DFT results

Within PBEsol ΔSCF on r2SCAN+rVV10 geometries, a Ru atom (bonded to 7 C, and to 3 Pd of the surface) of intact adsorbed Ru(EtCp)2 on bare Pd(111) slab (coverage 0.95 × 10¹⁴ cm⁻²) (remark: not checked against measurements; partly dissociated, with a bond stretched by over 18%; less sure for a transition metal in a compound) is found to have a core-level Ru 3d5/2 binding-energy shift (relative to Ru bonded to 10 C in gaseous Ru(EtCp)2, after adding the adsorbate-free surface's work function) of -0.26 eV.
A Ru atom (bonded to 4 C, and to 2 Ru and 2 Al of the surface) of intact adsorbed (benzene)(1,3-cyclohexadiene)ruthenium on clean RuAl(110) (coverage 1.00 × 10¹⁴ cm⁻²) was studied in PBEsol ΔSCF on r2SCAN+rVV10 geometries (remark: its lab check passed, but had no case like this; partly dissociated, with a bond stretched by over 18%; at best metastable, as a reacted form is lower; less sure for a transition metal in a compound), where its Ru 3d5/2 core-level shift with respect to the substrate line equals 0.75 eV.